First-principles data

| Compound | Symmetry | Case | Functional | Calculated band gap narrowing [eV] | Valence band edge relative to the perfect crystal's [eV] | Conduction band edge relative to the perfect crystal's [eV] | Calculated band gap without the fault [eV] |
|---|---|---|---|---|---|---|---|
| SiC | #186 | (5,2) stacking fault on (0001), 4H polytype, Zhdanov numbers counted towards the Si face, repeated every 48 Å | HSE06 on r²SCAN geometries | 0.590 | 0.024 | -0.566 | 3.139 |